Calculated properties

gallium(III) phosphide (GaP) (F-43m), Ge substituting for Ga at an intrinsic stacking fault (ISF) on (111), charge +1 | r2SCAN (VASP) (remark: not checked against measurements; uncertain by about 0.005 eV from the potential step across the fault) | dopant segregation energy at the site closest to the fault plane, taken from the side of the polar fault with the lower dopant energy, negative values meaning segregation is favored 0.001 eV | minimum segregation energy over sites near the planar fault, for the side of the polar fault on which the defect has the lower energy, negative if bound to the fault -0.004 eV
indium(III) nitride (InN) (P6_3mc), Fe_In at the (0001) I1 stacking fault, charge 0 | HSE06 on r2SCAN geometries (remark: not checked against measurements) | ΔE_seg (site adjacent to the fault plane, nearest position, negative = segregation favored) 0.022 eV | ΔE_seg (most favorable site near the fault, negative = segregation favored) 0.001 eV
indium(III) phosphide (InP) (F-43m), Si substituting for P at the (110) antiphase boundary, after sliding sideways from the ideal structure, charge -1 | PBEsol on r2SCAN geometries (remark: not checked against measurements; the reference site may not be converged) | ΔE_seg (site adjacent to the fault plane, nearest position, negative = segregation favored) -0.483 eV
Co/Si-terminated CoSi(100) with one Co atom 0.9 Å below the surface replaced by Ta | rev-vdW-DF2 (remark: this method missed its lab check on pure metals) | segregation energy E_seg with respect to the same type of site at a depth of 4.3 Å (negative if this site is favoured) -1.67 eV
gallium(III) nitride (GaN) (F-43m), Cd substituting for Ga at an intrinsic stacking fault (ISF) on (111), charge -1 | r2SCAN (remark: not checked against measurements) | dopant segregation energy at the site closest to the fault plane, taken from the side of the polar fault with the lower dopant energy, negative values meaning segregation is favored 0.097 eV | minimum segregation energy over sites near the planar fault, for the side of the polar fault on which the defect has the lower energy, negative if bound to the fault -0.010 eV
Si (Fd-3m), In on Si's site at the coherent twin boundary on (111), charge 0, with its carrier, as in a heavily doped crystal | HSE06 on r2SCAN geometries (VASP) (remark: not checked against measurements; the cell has little or no gap) | ΔE_seg (site adjacent to the fault plane, nearest position, negative = segregation favored) -0.108 eV
niobium metal (Nb) (Im-3m), Co substituting for Nb at the unstable stacking fault for 1/2[1-11] slip on (110) | RPBE on r2SCAN geometries (remark: not checked against measurements; this method finds another magnetic state) | ΔE_seg (site adjacent to the fault plane, nearest position, negative = segregation favored) 0.035 eV | ΔE_seg (most favorable site near the fault, negative = segregation favored) 0.026 eV
SiC (F-43m), O on Si's site at the extrinsic stacking fault on (111), charge 0 | HSE06 on r2SCAN geometries (remark: not checked against measurements) | ΔE_seg (site adjacent to the fault plane, nearest position, negative = segregation favored) 0.031 eV | ΔE_seg (most favorable site near the fault, negative = segregation favored) 0.001 eV
substitutional As at the Ta site 3.3 Å below the Si-terminated TaSi2(10-12) surface | rev-vdW-DF2 (remark: this method missed its lab check on pure metals; metastable, as a structure with a displaced host atom lies lower; reference state: metastable, as a structure with a displaced host atom lies lower) | segregation energy E_seg with respect to the same type of site at a depth of 4.2 Å (negative if this site is favoured) -0.30 eV
metallic rhodium (Rh) (Fm-3m), He interstitial at the (111) intrinsic stacking fault | RPBE on r2SCAN geometries (remark: not checked against measurements) | defect–fault interaction energy at the energetically preferred fault site, negative if attractive -0.167 eV
one Ti atom filling a single Si vacancy in the top atomic layer of the Si-terminated (011) facet of IrSi, axes b < a < c | RPBE on rescaled rev-vdW-DF2 geometries (remark: the same calculation in rev-vdW-DF2 missed its lab check on pure metals; reference state: a whole plane shifted sideways, so it may depend on the slab's size) | segregation energy E_seg with respect to the same type of site at a depth of 4.5 Å (negative if this site is favoured) 0.01 eV
iridium (Ir) (Fm-3m), Mn substituting for Ir at an intrinsic stacking fault (ISF) on (111) | r2SCAN (remark: not checked against measurements) | ΔE_seg (site adjacent to the fault plane, nearest position, negative = segregation favored) -0.261 eV
gold (Au) (Fm-3m), Rh substituting for Au at an intrinsic stacking fault (ISF) on (111) | r2SCAN (remark: not checked against measurements) | ΔE_seg (site adjacent to the fault plane, nearest position, negative = segregation favored) 0.100 eV | ΔE_seg (most favorable site near the fault, negative = segregation favored) 0.009 eV
boron arsenide (BAs) (F-43m), aluminum on a boron site at a coherent twin boundary (CTB) on (111), a rotation twin, charge 0 | HSE06 on r2SCAN geometries (VASP) (remark: not checked against measurements) | ΔE_seg (site adjacent to the fault plane, nearest position, negative = segregation favored) -0.074 eV
ruthenium aluminide (RuAl) (Pm-3m), Pt substituting for Al at the (112) antiphase boundary, with a shift of 1/2[11-1], after sliding sideways from the ideal structure | RPBE on r2SCAN geometries (remark: not checked against measurements; may be too low, as whole planes slid) | ΔE_seg (site adjacent to the fault plane, nearest position, negative = segregation favored) -0.972 eV
Ni-terminated δ-Ni2Si(100) with I substituted for one Si atom 3.1 Å below the surface, axes b < a < c | r2SCAN+rVV10 on rescaled rev-vdW-DF2 geometries (remark: the same calculation in rev-vdW-DF2 missed its lab check on pure metals; metastable, as a structure with a displaced host atom lies lower; reference state: a host atom moved far off its site) | segregation energy E_seg with respect to the same type of site at a depth of 3.5 Å (negative if this site is favoured) 0.39 eV
gallium(III) arsenide (GaAs) (F-43m), interstitial hydrogen atom at a (110)-oriented antiphase boundary, after sliding sideways from the ideal structure, charge +1 | r2SCAN (VASP) (remark: not checked against measurements) | defect–fault interaction energy at the energetically preferred fault site, negative if attractive -0.781 eV
indium(III) arsenide (InAs) (F-43m), bismuth on an arsenic site at a coherent twin boundary (CTB) on (111), a rotation twin, charge 0 | HSE06 on r2SCAN geometries (remark: not checked against measurements) | ΔE_seg (site adjacent to the fault plane, nearest position, negative = segregation favored) -0.007 eV
copper (Cu) (Fm-3m), V_Cu at the (111) ISF | PBEsol on r2SCAN geometries (remark: not checked against measurements) | ΔE_seg (site adjacent to the fault plane, nearest position, negative = segregation favored) -0.004 eV
InSb (F-43m), As on Sb's site at the intrinsic stacking fault on (111), charge 0 | r2SCAN (VASP) (remark: not checked against measurements) | ΔE_seg (site adjacent to the fault plane, nearest position, negative = segregation favored) 0.012 eV | ΔE_seg (most favorable site near the fault, negative = segregation favored) 0.007 eV
boron nitride (BN) (F-43m), Na interstitial at the (111) coherent twin boundary, a rotation twin, charge +1 | r2SCAN (remark: not checked against measurements) | minimum segregation energy over sites in the planar fault, for the side of the polar fault on which the defect has the lower energy, negative if bound to the fault -1.967 eV
aluminum nitride (AlN) (P6_3mc), manganese on the aluminum site at the (10-10) inversion domain boundary (IDB*), charge -1 | HSE06 on r2SCAN geometries (remark: not checked against measurements) | ΔE_seg (site adjacent to the fault plane, nearest position, negative = segregation favored) -0.040 eV | ΔE_seg (most favorable site near the fault, negative = segregation favored) -0.036 eV
substitutional Mg at a site 2.2 Å below the Ti(0001) surface | rev-vdW-DF2 (remark: this method missed its lab check on pure metals; magnetic, but relaxed without spin; reference state: magnetic, but relaxed without spin) | segregation energy E_seg with respect to the same type of site at a depth of 4.5 Å (negative if this site is favoured) 0.28 eV
platinum (Pt) (Fm-3m), O interstitial at the (111) intrinsic stacking fault | r2SCAN (remark: not checked against measurements) | defect–fault interaction energy at the energetically preferred fault site, negative if attractive -0.328 eV